{"compound": "β-Ga2O3", "space_group": "C2/m", "system": "interstitial H", "method": "r²SCAN", "nearest-neighbour H–O distance, charge state +1 [Å]": 1.10}
{"compound": "ZrO2", "space_group": "P42/nmc", "system": "interstitial H", "method": "DD-RSH-CAM", "nearest-neighbour H–O distance, charge state +1 [Å]": 0.99, "nearest-neighbour H–Zr distance, charge state -1 [Å]": 2.06}
{"compound": "rhombohedral YOF", "system": "H interstitial (H_{i})", "method": "DD-RSH-CAM", "nearest-neighbour H–O distance, charge state +1 [Å]": 0.95, "nearest-neighbour H–O distance, charge state -1 [Å]": 2.44}
{"compound": "C-type Dy2O3", "system": "H interstitial (H_{i})", "method": "DD-RSH-CAM", "remark": "this charge state isn't settled", "nearest-neighbour H–O distance, charge state +1 [Å]": 0.97, "nearest-neighbour H–Dy distance, charge state -1 [Å]": 2.30}